DFT results

Compound & Space group & System & Theory & Remark & E_form [eV] \\
\hline
MgCd2S3 & Cm & neutral S monovacancy (site 2 of 6), vs. pure elements, 36 atoms/cell & DFT-HSE06 & doubtful: it includes the strain energy of another functional's geometry & 2.90 \\
K2CdSn & Cmcm & neutral Sn-on-Cd antisite, 32-atom cell, from the pure elements & AM05 & doubtful: it includes the strain energy of another functional's geometry & 0.42 \\
Cr2GaSe4 & Fd-3m & neutral Ga monovacancy, vs. pure elements, 28 atoms/cell & DFT-r2SCAN & doubtful: it includes the strain energy of another functional's geometry & -0.30 \\
Y5Bi4S & I4/m & neutral S antisite on the Bi site, vs. pure elements, 30 atoms/cell & DFT-PBEsol & - & -1.83 \\
Ga4Al4As7Sb & Cm & neutral As vacancy (site 7 of 7), 32-atom cell, from the pure elements & r2SCAN+D4 & doubtful: it includes the strain energy of another functional's geometry & 4.09 \\
UNi4Zn & F-43m & neutral Ni monovacancy, vs. pure elements, 24 atoms/cell & DFT-HSE06 & doubtful: it includes the strain energy of another functional's geometry & 1.39 \\
Sn2GeSi3N8 & R3m & neutral Si monovacancy, vs. pure elements, 28 atoms/cell & MACE-MPA-0+D3(BJ) (machine-learned potential) & - & 8.74 \\
NaGeP & R3m & neutral P monovacancy, vs. pure elements, 48 atoms/cell & DFT-HSE06 & doubtful: it includes the strain energy of another functional's geometry & 2.73 \\